{"compound": "Sn3PdLa3Ge2", "space_group": "P31m", "system": "neutral antisite Pd on the Ge sublattice, supercell size: 27 atoms", "method": "DFT (r2SCAN)", "mean outward relaxation of the nearest neighbours around the defect [Å]": -0.039, "maximum change in position of a host atom [Å]": 0.469}
{"compound": "Pt9TiHf2", "space_group": "P4/mmm", "system": "neutral antisite Pt on the Hf sublattice, supercell size: 48 atoms", "method": "DFT (r2SCAN)", "mean outward relaxation of the nearest neighbours around the defect [Å]": 0.017, "maximum change in position of a host atom [Å]": 0.065}
{"compound": "Ga2InP2As", "space_group": "P3m1", "system": "neutral Ga monovacancy (site 3 of 4), supercell size: 36 atoms", "method": "DFT (r2SCAN)", "mean outward relaxation of the nearest neighbours around the defect [Å]": -0.248, "maximum change in position of a host atom [Å]": 0.363}
{"compound": "Al3PtCa2", "space_group": "P63/mmc", "system": "neutral Al monovacancy, supercell size: 36 atoms", "method": "DFT (r2SCAN)", "mean outward relaxation of the nearest neighbours around the defect [Å]": 0.005, "maximum change in position of a host atom [Å]": 0.172}